Q: What does r²SCAN+rVV10 give for orthorhombic TaVS4 (#26)?
A: The density is 5.14 g/cm³, the energy above competing phases is 9 meV/atom, the cohesive energy is 5.41 eV/atom and the states at Fermi level is 0.16 per eV per atom.

Q: What does r2SCAN meta-GGA give for orthorhombic LaPd3Si2 (#74)?
A: The density is 8.17 g/cm³, the cohesive energy is 5.09 eV/atom and the states at Fermi level is 0.483 per eV per atom.